{"compound": "AuGa2LaZn", "space_group": "I-4m2", "method": "DFT-r2SCAN", "states at Fermi level with spin-orbit coupling [per eV per atom]": 0.34}